Computed values

[RPBE] Co in fcc Rh (at the Σ3 (112)[1-10] STGB), solute coverage 1.41 atoms/nm² (remark: the same calculation in r2SCAN missed its lab check): segregation energy at the most favorable segregation site, referenced to the lowest-energy bulk Rh site (negative means segregation is favorable) = -0.11 eV